First-principles data

MgPdF6 (P-31c, #163) / DFT-r2SCAN / formation energy per atom -2.37 eV atom⁻¹